Computed values

compound; case; method; remark; log10 of the forward rate constant from the adsorbed state (s⁻¹) at 250 °C
amorphous HfO2 with 6.7 OH/nm²; "reaction O-H* + HfCp(OMe)3 → O-Hf(OMe)3* + CpH (HfCp(OMe)3 = (cyclopentadienyl)trimethoxohafnium) at a full inhibitor layer of butanethiol (bound by BuSH + OH* → C4H9S* + H2O; 3.3 per nm²), less one molecule per cell,, supercell area 1.19 nm², p_gas = 10 Pa"; transition-state theory on optB88-vdW//r²SCAN+rVV10; "not checked against measurements; one patch of a glass that a learned potential made; with estimated vibrations"; -1.2